First-principles data

Ti3ReS4Se4 [No. 187], on the lattice of Mo3ReS4Se4 by PBE+D3(BJ) → net magnetic moment μ 0.04 μ_B/atom
Dy3Mn2C6 [P63/m] by GGA-PBE → heat of formation -0.29 eV atom⁻¹
ordered MgSi<sub>0.5</sub>Ge<sub>0.5</sub>N<sub>2</sub> [Pc, No. 7], -0.75% isotropic strain within the (010) plane by GGA-PBEsol → unit cell dimension a 5.050 angstrom, unit-cell parameter b 5.419 angstrom, c-axis lattice parameter 8.217 angstrom, theoretical density 3.836 g/cm³, mean nearest-neighbour (NN) spacing 1.838 angstrom, distance from magnesium to the closest atom in its first coordination shell 2.048 angstrom
Cs<sub>2</sub>Mg<sub>2</sub>SbBi [P4mm, No. 99] by GGA-PBE → heat of formation -0.53 eV atom⁻¹